First-principles data

Calculations on gaseous InF3(SMe2)⁺ (doublet, in loosely held pieces, cation of: (dimethyl sulfide)trifluoroindium) with ωB97X-D3(BJ) yield a shortest d(In–F) of 1.889 Å and an internuclear separation R(In–S) of 3.807 Å. With PBE0-D3(BJ), we obtain for gaseous InF3(OH2) a d_min(In-F), central atom to ligand of 1.928 Å, a maximum centre–ligand In–F bond distance of 1.945 Å, a d(In-O), centre to ligand of 2.261 Å, an IAO net atomic charge on the central indium atom of 1.66 e and a Bader partial charge on the In centre of 2.09 e.